DFT results

When Cu3Au-type VPt3 (uniaxially strained by +3% along [001], zero transverse strain) is calculated with MEAM (force field), the total energy per atom referenced to zero strain is 13.41 meV/atom and the uniaxial stress (+ tensile, − compressive) is 9.626 GPa.
When Cu1 La3 Se7 Sn1 (space group No. 173) (+1.2% (0001) biaxial strain) is calculated with r2SCAN, the total energy per atom referenced to zero strain is 1.746 meV/atom and the mean biaxial stress (tension positive) is 0.887 GPa.
We ran MACE-MPA-0 (machine-learned potential) on Al1 Mn1 (space group No. 221) ((110) in-plane biaxial strain of +1.6%, no out-of-plane cell relaxation) and found that its total energy per atom referenced to zero strain is 5.183 meV/atom and its mean biaxial stress (tension positive) is 3.804 GPa.
We ran LDA on Ga2SiSe (space group I-42d) (+0.5% biaxial strain in the (100) plane) and found that its total energy per atom referenced to zero strain is 0.299 meV/atom and its mean biaxial stress (tension positive) is 0.474 GPa.
We ran PET-OMat-S (machine-learned potential) on cubic CdSe (space group No. 216) (-3% (110) biaxial strain) and found that its total energy per atom referenced to zero strain is 12.26 meV/atom and its mean biaxial stress (tension positive) is -2.202 GPa.
We ran MACE-MPA-0 (machine-learned potential) on CuPt-ordered InAlP2 (space group No. 160) (uniaxial [0001] strain of -1%) and found that its total energy per atom referenced to zero strain is 0.974 meV/atom and its uniaxial stress (+ tensile, − compressive) is -1.323 GPa.
We ran MS1 on thortveitite (Sc2Si2O7) (space group No. 12) (-2.4% (001) biaxial strain) and found that its total energy per atom referenced to zero strain is 11.11 meV/atom and its mean biaxial stress (tension positive) is -6.097 GPa.
When F6 Li1 Ru1 (space group No. 149) (+2% (11-20) biaxial strain) is calculated with CHGNet 0.3.0 (machine-learned potential), the total energy per atom referenced to zero strain is 1.360 meV/atom and the mean biaxial stress (tension positive) is 0.766 GPa.
We ran rVV10 on Cl1 H1 Pb1 Se1 (space group No. 12) (+1.5% (001) biaxial strain) and found that its total energy per atom referenced to zero strain is 0.363 meV/atom and its mean biaxial stress (tension positive) is 0.184 GPa.
When GeSiO4 (space group I41md) (-2% uniaxial strain along [110]) is calculated with PBEsol, the total energy per atom referenced to zero strain is 2.448 meV/atom and the uniaxial stress (+ tensile, − compressive) is -4.539 GPa.
We ran rVV10 on Br4 Nb1 O1 Tl1 (space group No. 5) (under +5.4% shear between [010] and [100]) and found that its total energy per atom referenced to zero strain is 2.915 meV/atom and its shear stress component is 0.626 GPa.
When Al2 As3 In2 Sb1 (space group No. 115) (uniaxial [001] strain of +0.75%) is calculated with r2SCAN, the total energy per atom referenced to zero strain is 0.273 meV/atom and the uniaxial stress (+ tensile, − compressive) is 0.437 GPa.
We ran r2SCAN on Al1 Co1 Li1 V1 (space group No. 216) (-1.2% (001) biaxial strain) and found that its total energy per atom referenced to zero strain is 3.101 meV/atom and its mean biaxial stress (tension positive) is -3.575 GPa.
When Ag1 Cd1 Cu1 S3 Se1 Sn1 (space group No. 1) (+1.5% (010) biaxial strain) is calculated with PET-MAD-S 1.6 (machine-learned potential), the total energy per atom referenced to zero strain is 2.008 meV/atom and the mean biaxial stress (tension positive) is 0.942 GPa.
When Ba1 F6 Si1 (space group No. 166) (uniaxial [0001] strain of +2%) is calculated with PET-MAD-S 1.6 (machine-learned potential), the total energy per atom referenced to zero strain is 1.808 meV/atom and the uniaxial stress (+ tensile, − compressive) is 2.175 GPa.
When Br1 Cl3 Cs1 Mg1 Rb1 (space group No. 107) ((001) in-plane biaxial strain of +3%, no out-of-plane cell relaxation) is calculated with PBEsol+D3(BJ)+SOC, the total energy per atom referenced to zero strain is 9.034 meV/atom and the mean biaxial stress (tension positive) is 1.532 GPa.
When Sn2CN4 (space group Aea2) (+2.4% uniaxial strain along [001], other dimensions held) is calculated with BLYP, the total energy per atom referenced to zero strain is 2.837 meV/atom and the uniaxial stress (+ tensile, − compressive) is 1.878 GPa.
We ran LDA on SnSiGe2 (space group Pmm2) (-2.4% uniaxial strain along [100], other dimensions held) and found that its total energy per atom referenced to zero strain is 5.717 meV/atom and its uniaxial stress (+ tensile, − compressive) is -3.223 GPa.
When S2 Sb2 Sn1 Te2 (space group No. 160) (uniaxial [1-100] strain of +1.6%) is calculated with LDA, the total energy per atom referenced to zero strain is 1.257 meV/atom and the uniaxial stress (+ tensile, − compressive) is 0.957 GPa.
When NaZnAsO4 (space group I-4) (+1% uniaxial strain along [100]) is calculated with r2SCAN, the total energy per atom referenced to zero strain is 0.144 meV/atom and the uniaxial stress (+ tensile, − compressive) is 0.328 GPa.
When CaBi (space group P63/mmc) (+0.8% biaxial strain in the (0001) plane) is calculated with r2SCAN (remark: doubtful), the total energy per atom referenced to zero strain is 1.214 meV/atom.
When Au1 Ga1 Ti1 (space group No. 216) (-3.6% (001) biaxial strain) is calculated with PBEsol, the total energy per atom referenced to zero strain is 20.52 meV/atom and the mean biaxial stress (tension positive) is -4.936 GPa.
We ran PBEsol+D3(BJ) on Cu3 N1 (space group No. 221) (+1.5% (001) biaxial strain) and found that its total energy per atom referenced to zero strain is 6.253 meV/atom and its mean biaxial stress (tension positive) is 4.996 GPa.
We ran Stillinger-Weber (force field) on zinc-blende ZnS (under +1.5% shear between [110] and [001]) and found that its total energy per atom referenced to zero strain is 0.329 meV/atom and its shear stress component is 0.362 GPa.
We ran HSE06 on tetrataenite (NiFe) (uniaxial [100] strain of -3%) (remark: doubtful) and found that its total energy per atom referenced to zero strain is 10.08 meV/atom.
When Al1 B4 N5 (space group No. 119) (uniaxially strained by +2% along [110], zero transverse strain) is calculated with GFN1-xTB (tight binding), the total energy per atom referenced to zero strain is 4.625 meV/atom and the uniaxial stress (+ tensile, − compressive) is 10.63 GPa.
We ran BLYP on As1 Ga1 (uniaxial [001] strain of +4.5%) and found that its total energy per atom referenced to zero strain is 10.83 meV/atom and its uniaxial stress (+ tensile, − compressive) is 3.150 GPa.
When ScAgSe2 (space group R3m) (+1.5% uniaxial strain along [0001]) is calculated with r2SCAN, the total energy per atom referenced to zero strain is 1.586 meV/atom and the uniaxial stress (+ tensile, − compressive) is 1.435 GPa.
When Al3 As6 Ga2 In1 (space group No. 156) ((0001) in-plane biaxial strain of +4.5%, no out-of-plane cell relaxation) is calculated with GFN1-xTB (tight binding), the total energy per atom referenced to zero strain is 35.48 meV/atom and the mean biaxial stress (tension positive) is 5.042 GPa.
We ran MACE-MPA-0 (machine-learned potential) on Rb2TlInO4 (space group P2/m) (+1% biaxial strain in the (010) plane) and found that its total energy per atom referenced to zero strain is 1.213 meV/atom and its mean biaxial stress (tension positive) is 1.139 GPa.
When chalcopyrite MgSiP2 (uniaxial [110] strain of -1%) is calculated with r2SCAN, the total energy per atom referenced to zero strain is 0.567 meV/atom and the uniaxial stress (+ tensile, − compressive) is -0.874 GPa.
We ran r2SCAN+SOC on CaB2HfO6 (space group R-3c) (-3.6% biaxial strain in the (0001) plane) and found that its total energy per atom referenced to zero strain is 24.85 meV/atom and its mean biaxial stress (tension positive) is -9.943 GPa.